Computed values

r²SCAN-L run on RuNi2Ag (R-3m) finished: N(E) within ~0.2 eV of E_F = 1.116 states/eV per atom, average Fermi velocity = 3.215 10⁵ m/s
HSE12s run on ordered Ba0.5Sr0.5F (#166), +3% equibiaxial strain in (0001) finished: minimum optical phonon frequency ω_min at the Γ point (imaginary modes negative) = 72.07 1/cm
HISS run on NaMnCl3 (#148) finished: net magnetization = 1.00 μ_B/atom
DFT (r2SCAN) run on CaMg2CdO4 (#65), -3% equibiaxial strain in (001) (remark: doubtful: two programs disagree under PBEsol) finished: minimum optical phonon frequency ω_min at the Γ point (imaginary modes negative) = 127.8 1/cm
PET-OMat-S (machine-learned potential) run on Ni3Zn3Ga (#166) finished: atomic volume = 13.4 Å3/atom
rVV10 run on C3S2 (Cmce), at 0.5 GPa finished: atomic volume = 19.5 Å3/atom
hybrid DFT (HSE06) run on LaTiCu2Ga (#119), at the lattice parameters of LaTiIr2Ga finished: N(E) within ~0.2 eV of E_F = 0.591 states/eV per atom
HLE17 run on Cr2AlB (#194), uniaxial strain ε = +1.6% along [11-20] finished: N(E) within ~0.2 eV of E_F = 0.845 states/eV per atom